Simulation summary

At the transition-state theory on optB88-vdW//r2SCAN+rVV10 level, the reaction O-H* + MoO2Cl2 → O-MoO2Cl* + HCl at a full inhibitor layer of aniline (bound by aniline + NH2* → C6H6N* + NH3; 3.8 per nm²), less one molecule per cell, on amino-functionalized HfO₂(001) (monoclinic phase, μ-NH₂ coverage 3.8/nm², μ-OH coverage 3.8/nm²) (lateral cell area 1.06 nm², under 10 Pa of gas) (remark: not checked against measurements; from a constrained structure, not a true saddle; the slab has a lower form; the true top may be higher; with estimated vibrations) shows a log10 of the net rate per site in s⁻¹, ignoring competing reactions (250 °C) of 0.2, a log10 of the net rate per site in s⁻¹, ignoring competing reactions (400 °C) of 0.0 and a log10 of the net rate per site in s⁻¹, ignoring competing reactions (550 °C) of -0.1.